Task: estimate the LDA on r²SCAN+rVV10 geometries result for a nonpolar o-phase (Pbcn) HfO$_2$ (111) film with 5 layers of metal ions and vacuum on both sides (4.9 x 5.7 x 5.2 Å reference cell for hkl, uncovered surfaces) (remark: not checked against measurements).
Answer: surface energy γ (mean of both faces) 1.57 J/m2, ΔE$_{tot}$ w.r.t. the bulk P21/c phase 656.9 meV per cation, total energy of the corresponding bulk phase relative to the bulk m-phase (P21/c) 184.9 meV per cation and abs(E$_{vac}$(top face) − E$_{vac}$(bottom face)) 0.00 eV

Task: estimate the RPBE//rev-vdW-DF2 result for a Rh$_2$Si(110) slab (#62) (outer planes as cut: Si/Rh/Rh/Rh at depths of 0.0/0.2/0.6/0.8 Å, axes: 5.5 × 3.9 × 7.4 Å) (remark: not checked against measurements).
Answer: surface energy γ 1.79 J/m2

Task: estimate the r²SCAN+rVV10 result for a vacuum-separated Hf$_{0.5}$Zr$_{0.5}$O$_2$ (110) slab containing 8 cation planes and constructed from the non-centrosymmetric orthorhombic structure (space group Pca2_1) (P$_s$ along c, interleaved Hf and Zr atomic layers, nothing adsorbed) (remark: not checked against measurements).
Answer: surface energy γ (mean of both faces) 1.96 J/m2, ΔE$_{tot}$ w.r.t. the bulk P21/c phase 603.0 meV per cation, total energy of the corresponding bulk phase relative to the bulk m-phase (P21/c) 39.3 meV per cation and abs(E$_{vac}$(top face) − E$_{vac}$(bottom face)) 0.00 eV

Q: What does r²SCAN on r²SCAN+rVV10 geometries give for a free-standing (011) film of 8 cation layers cut from monoclinic (P21/c) ZrO2 (with 3 × (O added as a peroxide) on each face per 38 Å² cell) (remark: not checked against measurements)?
A: The surface energy γ (mean of both faces, relative to the crystal and free O2 at 0 K) is 2.22 J/m2, the excess energy over the bulk monoclinic (P21/c) polymorph and free O$_2$ molecules at 0 K is 657.0 meV per cation, the E$_{ads}$ per O bound as peroxide (vs. bare film + O$_2$, negative if favorable) is 0.498 eV and the abs(E$_{vac}$(top face) − E$_{vac}$(bottom face)) is 0.01 eV.

Q: What does r²SCAN on r²SCAN+rVV10 geometries give for an unsupported ultrathin film of alpha-phase Al$_2$O$_3$ (corundum, R$\bar{3}$c) consisting of 8 cation layers parallel to (01$\bar{1}$2) (H$_2$O adsorbed on both surfaces at 2 per 24 Å² each, indexed to lattice parameters 4.8, 4.8 and 13.0 Å) (remark: the same calculation in r2SCAN+rVV10 missed its lab check)?
A: The surface energy γ (mean of both faces, relative to the crystal and free H2O at 0 K) is -0.30 J/m2 and the integral adsorption energy per H$_2$O, starting from the uncovered film (negative for exothermic uptake) is -1.709 eV.

When Cu (Fm-3m) is measured, the mean surface energy is 1.78 J/m².
Q: What does r²SCAN+rVV10 on rescaled PBEsol geometries give for a copper(301) slab (#225) (unreconstructed (100) vicinal) (remark: not checked against measurements)?
A: The surface energy γ is 2.16 J/m2.

Q: What does r²SCAN on r²SCAN+rVV10 geometries give for a free-standing (001) film of 10 cation layers cut from rutile (P42/mnm) TiO2 (bare) (remark: not checked against measurements)?
A: The surface energy γ (mean of both faces) is 1.44 J/m2 and the abs(E$_{vac}$(top face) − E$_{vac}$(bottom face)) is 0.01 eV.

Task: estimate the r²SCAN on r²SCAN+rVV10 geometries result for a freestanding Ga$_2$O$_3$ membrane with (010) faces and 10 cation layers, taken from the β polymorph (C2/m) (HF adsorbed on both surfaces at 3 per 69 Å² each, indexed to lattice parameters 12.2, 3.0 and 5.8 Å) (remark: not checked against measurements).
Answer: surface energy γ (mean of both faces, relative to the crystal and free HF at 0 K) 0.19 J/m2, energy relative to the bulk β (C2/m) phase and free HF at 0 K 40.5 meV per cation and integral adsorption energy per HF, starting from the uncovered film (negative for exothermic uptake) -1.928 eV

Task: estimate the optB88-vdW//rev-vdW-DF2 result for a rhodium silicide(111) slab (#62) (outer planes as cut: Rh/Si/Rh/Si at depths of 0.0/0.8/1.0/1.1 Å, axes: 5.6 × 3.1 × 6.4 Å) (remark: not checked against measurements).
Answer: surface energy γ 1.89 J/m2

Q: What does HSE06 on r²SCAN+rVV10 geometries give for a free-standing (11-20) film of 8 cation layers cut from hexagonal (P-3m1) La2O3 (3.9 x 3.9 x 6.1 Å reference cell for hkl, uncovered surfaces) (remark: not checked against measurements)?
A: The surface energy γ (mean of both faces) is 1.04 J/m2, the energy relative to the bulk hexagonal (P-3m1) phase is 336.2 meV per cation and the abs(E$_{vac}$(top face) − E$_{vac}$(bottom face)) is 0.01 eV.

Q: What does LDA on r²SCAN+rVV10 geometries give for a free-standing rutile (P42/mnm) SnO$_2$(101) slab with 6 cation layers (1 O removed per 27 Å² of each surface, with 2 Cl added in place of each) (remark: not checked against measurements)?
A: The surface energy γ (mean of both faces, relative to the crystal and free HCl and H2O at 0 K) is 0.75 J/m2, the energy relative to the bulk rutile (P42/mnm) phase and free HCl and H2O at 0 K is 211.2 meV per cation, the formation energy of the Cl-substituted slab from the clean slab and HCl with loss of H$_2$O, per O replaced by 2 Cl (negative if favourable) is -1.787 eV and the abs(E$_{vac}$(top face) − E$_{vac}$(bottom face)) is 0.01 eV.

Task: estimate the LDA on rescaled PBEsol geometries result for a nickel disilicide(553) slab (fluorite structure, unreconstructed, terrace ending in a whole Si-Ni-Si layer, vicinal to (111), third lowest-energy edge termination in PBEsol at midway chemical potentials, whose least coordinated atom is Si with 4 neighbours, with 1 more Si atom per period than the crystal and its terraces would have) (remark: not checked against measurements).
Answer: surface energy γ (chemical potentials midway between the pure elements' limits) 1.54 J/m2

Q: What does optB88-vdW//rev-vdW-DF2 give for a pentamolybdenum trisilicide(101) slab (#140) (outer planes as cut: Mo/MoSi/Mo/Si at depths of 0.0/0.1/0.2/0.5 Å, axes: 9.7 × 9.7 × 4.9 Å) (remark: not checked against measurements)?
A: The surface energy γ (at mid-range chemical potentials) is 2.87 J/m2.

Task: estimate the rev-vdW-DF2 result for a zirconium trialuminide(001) slab (#139) (outer planes as cut: Zr/Al/Al2/Al at depths of 0.0/0.1/2.3/4.4 Å, axes: 4.0 × 4.0 × 17.3 Å) (remark: not checked against measurements).
Answer: surface energy γ (at mid-range chemical potentials) 2.34 J/m2, surface energy γ (Al-poor limit) 2.15 J/m2 and surface energy γ (Al-rich limit) 2.52 J/m2

Task: estimate the PBEsol result for an iridium(701) slab (#225) (unreconstructed (100) vicinal) (remark: not checked against measurements).
Answer: surface energy γ 3.44 J/m2

Task: estimate the optB88-vdW//rev-vdW-DF2 result for the (100) surface of Al3Sc (Pm-3m) (outer planes as cut: Al2/AlSc/Al2/AlSc at depths of 0.0/2.0/4.1/6.1 Å) (remark: not checked against measurements).
Answer: surface energy γ (at mid-range chemical potentials) 1.37 J/m2